Computed values

According to r2SCAN+rVV10, the band of the in-plane vibration of H bonded to three Ir (the higher in wavenumber of 2 such; one mode per cell) at the reacting site before the step OMe* + H* → MeOH (earlier: MeOH dissociates at a bond to H) on uncovered (111) face of iridium (cell covering 1.0 square nanometres) (remark: not checked against measurements) has an infrared band strength per cell for out-of-plane polarisation of 0.0 km/mol. According to B3LYP-D4/C-PCM, the second transition state in the aqueous cleavage of the Si-N bond of Si(CH3)2(NH2)-NHSiH3 (a cluster model of SiCN) by HO2⁻ (keeping its O-O bond) (3 further explicit waters, etchant at 1 mol/L, associative path; at this point: Si-N breaks and H transfer) has a Si-N bond distance (bond to the leaving group) of 2.034 Å and a magnitude of the unstable-mode frequency of 958 1/cm. At the harmonic transition-state theory on rev-vdW-DF2 level, the reaction Al(N(CH3)2)2Cl* → Al(N(CH3)2)2* + Cl* on Al/Cu-terminated θ-CuAl2(101) (remark: this method missed its lab check on barriers) shows a log10(k_f/s⁻¹) at 200 °C of 7.7, a log10(k_f/s⁻¹) at 300 °C of 8.8, a log10(k_f/s⁻¹) at 400 °C of 9.7, a base-10 logarithm of the per-site reverse rate constant in s⁻¹ at 300 °C and unit coverages of 12.3 and a log10 of the reactive sticking coefficient at 300 °C of 0.0. At the DFT (r2SCAN) level, Ti_{Si}–O_{i} in 4H-SiC (space group P63mc) (4H polytype, charge +1, Cs symmetry, local vibrational mode: the highest of 2, mainly a stretch of C-O) shows a Δω_harm (¹⁶O → ¹⁸O at the defect O) of -29.2 1/cm and a ¹²C→¹³C isotope shift of the harmonic frequency for one C atom 1.37 Å from the defect's O of -24.7 1/cm. According to r2SCAN-D4/SMD//B3LYP-D4 with 12 explicit outer waters, the reaction [Zr(OH)4(H2O)2] + C6H6O3 ⇌ [Zr(C6H5O3)(OH)3(H2O)] + 2 H2O in aqueous solution (ligand, in any protonation state: maltolate) (remark: not checked against measurements, and ωB97M-V/SMD's mean absolute error on binding constants is 2.5 log units) has a log K at 25 °C of 7.3. According to ωB97M-V//r2SCAN+rVV10, EtSH adsorbed on chlorinated α-Al2O3(0001), with 5.1 terminal Cl and 5.1 bridging OH per nm² (coverage 0.73 per nm², intact) (remark: not checked against measurements) has a binding energy to the surface (negative if bound) of -0.61 eV. According to LAK on r2SCAN geometries, an O atom (bonded to 1 Ga and 2 Zn; 3.07 Å from the defect) at an O vacancy with one H 2.8 Å away (charge -1; as H on metal; the missing O was bonded to 4 In; the metals nearest to the vacant site are In at 1.7 Å, In at 2.0 Å, In at 2.2 Å, In at 2.4 Å and Ga at 3.4 Å) in amorphous In-Ga-Zn-O (In:Ga:Zn = 3:2:1) (remark: such values missed their lab check; a learned potential made the glass; it may ionize in a larger cell; metals trap two of the electrons, and in HSE06 such forms are almost never as stable as charge +1) has a ¹⁷O quadrupole coupling C_Q (eQV_zz/h) of 4.55 MHz. At the TASK level, O-deficient site (V_O) with added N close to the a-SiO2/a-InGaZnO4 interface (depth in a-InGaZnO4 = 0.8 Å, relative to interface 1) (remark: one site in one model; a metastable level in HSE06; the glass itself may hold the carrier; includes a wider rearrangement of the stack; an unsure charge correction; the same calculation in HSE06 missed its lab check) shows a (+5/+4) charge transition level above the a-InGaZnO4 VBM of 2.36 eV and a (+4/+3) charge transition level above the a-InGaZnO4 VBM of 0.75 eV. At the B3LYP-D4/C-PCM with no outer waters level, [Pt(C2H4NO2)(OH)3(H2O)] in aqueous solution (octahedral, singlet, ligand bound by 1 amine N and 1 carboxyl O; ligand, in any protonation state: glycinate) shows a Pt–O coordination distance for the bound carboxyl group of 2.048 Å, a Pt–N(amine) distance of 2.075 Å, a shortest platinum–hydroxide bond length of 1.963 Å, a max. platinum–hydroxide bond length r(Pt–OH) of 1.995 Å and a Pt–O distance to the aqua ligand of 2.109 Å. According to r2SCAN on HSE06 geometries, Al_{Ga}–Fe_{Ga} in α-GaN (charge 0, spin 5/2, about C1 symmetry, nucleus: N with 3 Ga at 1.95 Å and 1 Fe at 1.97 Å, 1.97 Å from the atom with the most spin) has a quadrupolar coupling constant C_Q for nitrogen-14 of -0.73 MHz and a ∫(ρ↑ − ρ↓) dV over the atom's Voronoi cell of 0.186 electrons. According to rev-vdW-DF2, the band of the bend of CH bonded to two C (mixed with the C-C stretch of CH bonded to two C; bend of CH bonded to two C and Ru; the 3rd highest in wavenumber of 6 such; one mode per cell) at the reacting site after the step RuCp2 → Ru(C5H5)* + C5H5* on uncovered (111) face of aluminum (cell covering 1.1 square nanometres) (remark: such values missed their lab check in r2SCAN+rVV10; the product may have lower forms) has a harmonic normal-mode frequency of 1048 1/cm. According to PW6B95-D3(BJ)//ωB97X-D3(BJ), the ReHCl4···Al(CH3)2Cl product complex formed by gas-phase ligand exchange between ReCl5 and AlH(CH3)2 (on the triplet surface) (remark: not checked against measurements; strong spin-orbit coupling is left out) has an enthalpy change from the free reactants at 298 K of -214.7 kJ mol⁻¹. At the LAK on r2SCAN geometries level, an O atom (bonded to 1 In and 2 Ga at 1.82 to 2.08 Å) in amorphous In-Ga-Zn oxide (In:Ga:Zn = 3:1:1) (defect-free, quenched sample 8) (remark: such values missed their lab check; a learned potential made the glass) shows a ¹⁷O quadrupole coupling C_Q (eQV_zz/h) of 5.43 MHz. At the optB88-vdW//rev-vdW-DF2 level, Al(N(CH3)2)3 adsorbed on Al/Sc-terminated Al3Sc(111) precovered with 5.4 I per nm² (2.03 nm² of surface per periodic cell) (remark: a rough estimate, and no saddle) shows a penetration energy of the molecule through the preadsorbed layer vs. gas phase of 0.20 eV. At the harmonic transition-state theory on RPBE//rev-vdW-DF2 level, SiCl3CH3* → SiCl2CH3* + Cl* on the Si/Ti-terminated C54-TiSi2(131) surface (lattice parameters a < b < c) shows a log10(k_f/s⁻¹) at 200 °C of 8.1, a log10(k_f/s⁻¹) at 300 °C of 8.8, a log10(k_f/s⁻¹) at 400 °C of 9.4, a base-10 logarithm of the per-site reverse rate constant in s⁻¹ at 300 °C and unit coverages of -7.3 and a log10 of the reactive sticking coefficient at 300 °C of -8.1. At the rev-vdW-DF2 level, adsorbed NH2NH on the ruthenium (0001) surface already bearing 1.9 methylcyclopentadienyl groups per square nanometer (1.59 nm² of surface per periodic cell) shows a net atoms-in-molecules (AIM) charge of the adsorbate of -0.32 e, a ΔΦ_ads of -0.31 eV and a harmonic ν_max of the adsorbate of 3330 1/cm.